Computed values

NaBiTi$_2$O$_6$ (BNT) (R3), neutral point defect V$_{\mathrm{Na}}$, 40-atom simulation cell
functional: DFT-PBEsol
remark: doubtful
cell spin magnetic moment: 0.999 μ_B

La2Co3PtAs4 (P-4m2), neutral Co vacancy (4-fold site), 30-atom cell, from the pure elements
functional: DFT-r2SCAN
remark: doubtful: it includes the strain energy of another functional's geometry
formation enthalpy: -0.2 eV

InAgAu$_2$Co (P3m1)
functional: PET-OMat-S (machine-learned potential)
Hill-averaged shear modulus G$_H$: 15.56 GPa
VRH-averaged elastic modulus E: 44.13 GPa
elastic constant C$_{11}$: 114.7 GPa
elastic constant C$_{12}$: 93.60 GPa
elastic constant C$_{13}$: 64.00 GPa
elastic constant C$_{33}$: 135.7 GPa

CuSnSb (F-43m), Cd substituting for Cu, 1 in 8
functional: DFT-PBEsol
remark: doubtful
substitution energy: 0.5 eV

ordered Sr$_{0.5}$Ca$_{1.5}$Zn (P4mm), (110) surface, 5.3 Å thick film
functional: DFT-PBEsol
workfunction: 2.8 eV

AlLiRb$_2$F$_6$ (P$\bar{3}$m1), (11$\bar{2}$0) surface, 8.8 Å thick film
functional: DFT-HSE06
calculated E$_g$^dir: 7.286 eV

SmOF (samarium oxide fluoride) (Pnma), (010) surface, 3.7 Å thick film
functional: DFT-PBEsol
mean nearest-neighbour (NN) spacing: 2.224 Å
extent of the slab's atomic coordinates along the surface normal: 2.088 Å
closest atom–atom distance: 2.183 Å

Ag$_6$CaSr$_2$, (10-10) film, t$_{film}$ ≈ 7 Å, surface ∥ parent {11-20}_hex, Cu replacing the outermost Ag
functional: DFT-PBEsol
remark: doubtful: the k-mesh, or the interpolation on it, may be too coarse
workfunction: 3.2 eV

Ag$_4$YLa$_5$ (P4/mmm), (110) surface, 7.9 Å thick film
functional: DFT-HSE06
calculated band gap: 0.0 eV

LaYAl2 (P4/mmm)
functional: DFT (LDA)
near-Fermi-level density of states (DOS, window half-width ≈ 0.2 eV): 0.420 states/eV per atom
average band velocity magnitude at E$_F$: 4.651 10⁵ m/s

ordered SrMg$_{0.5}$Zn$_{0.5}$ (P4/mmm)
functional: HISS
incompressibility: 21 GPa

Cu$_5$Co$_2$ (I4/mmm)
functional: MACE-MPA-0 (machine-learned potential)
remark: without LO-TO splitting
maximum zone-center phonon frequency (no LO-TO splitting): 232 cm⁻¹

IrFe$_8$ (I4/mmm), (110) surface, 12.1 Å thick film
functional: vdW-DF-C09
near-Fermi-level density of states (DOS, window half-width ≈ 0.2 eV): 0.937 states/eV per atom
near-E$_F$ spin polarization: -5.61 %
highest spin moment of any atom: 2.894 μ_B

Zn2AlTe4 (P-42m)
functional: DFT-PBEsol
near-Fermi-level density of states (DOS, window half-width ≈ 0.4 eV): 0.520 states/eV per atom

AgPdF$_4$ (P2$_1$/c), (001) surface, 11.2 Å thick film
functional: DFT-PBEsol
electron affinity χ: 6.6 eV

Be$_2$Si$_2$AsP$_3$ (Pm)
functional: DFT-PBEsol
shear sound speed (polycrystalline): 4.648 km s⁻¹
Debye temperature derived from elastic moduli: 594.7 K

H2CuSeO5 (P-1)
functional: SCAN+rVV10
highest spin moment of any atom: 0.734 μ_B

ordered Sc$_{0.5}$Al$_{0.5}$N (P2/m), neutral point defect V$_{\mathrm{Sc}}$ (site 2 of 3), 32-atom simulation cell
functional: DFT-r2SCAN
remark: doubtful: the moment doesn't fit the electron count, so bands are partly filled on this k-mesh
cell spin magnetic moment: 2.45 μ_B
highest spin moment of any atom: 0.547 μ_B

ZrMn6AlSn5 (P-6m2), neutral Al-on-Sn antisite (site 3 of 4), 39-atom cell
functional: DFT-PBEsol
mean radial displacement of the defect's first coordination shell (positive outward): -0.032 Å
maximum host-atom displacement: 0.074 Å

Zr4NbC4 (I4/m)
functional: DFT-HSE06
near-Fermi-level density of states (DOS, window half-width ≈ 0.4 eV): 0.349 states/eV per atom

Ti4Co (I4/m), (100) surface, 14.0 Å film
functional: DFT (LDA)
remark: doubtful: it includes the strain energy of another functional's geometry
surface energy γ: 2.3 J/m²

AuAsTe (Pnma), (110) surface, 8.5 Å thick film
functional: DFT-PBEsol
workfunction: 5.0 eV

BiInS$_2$ (C2/m), (010) surface, 7.4 Å thick film
functional: HISS
calculated band gap: 0.5 eV

Ga2Si2O7 (C2/m), (110) surface, 4.8 Å film
functional: DFT-HSE06
VBM depth below vacuum: 9.0 eV